Calculated properties

At the RPBE level, the bound vacancy–oxygen pair in cubic Co (cobalt) (Fm-3m) (FM, O with 5 Co neighbors, vacancy formation energy included, O chemical potential from H2O/H2) (remark: not checked against measurements) shows a solution energy E_sol excluding zero-point energy of 3.24 eV and a ZPE-corrected solution energy of 3.02 eV.
At the r2SCAN with semicore states level, a Ga atom (bonded to 5 O at 1.85 to 2.08 Å) in amorphous In-Ga oxide (In:Ga = 1:5) (defect-free, quenched sample 2) (remark: such values missed their lab check; a learned potential made the glass) shows a ⁷¹Ga NMR quadrupolar coupling parameter C_Q of -13.8 MHz.
According to RPBE//r2SCAN+rVV10, the reaction H* + H* → H2(g) (recombinative desorption) at the two atoms of one dimer (Si-H and Si-H) on otherwise clean Si(001)-2×1, strained by +1.5% in its plane (2.44 nm² cell) (remark: r2SCAN+rVV10 missed its lab check on barriers) has an energy barrier of 2.32 eV and a barrier for the back reaction of the adsorbed products of 0.60 eV.
According to rev-vdW-DF2 on r2SCAN+rVV10 geometries, the reaction Y-O + H2O → Y-OH + H-O of one molecule with one Y-O bond in a-Y2Si2O7 (lowest value found among bonds of this type) (remark: the same calculation in r2SCAN+rVV10 missed its lab check on reaction energies; a learned potential made the glass; the search is unsure in glasses with a metal; the attacked bond doesn't fully break) has a reaction energy ΔE referenced to the isolated molecule and the bare glass, negative if favorable of -1.46 eV.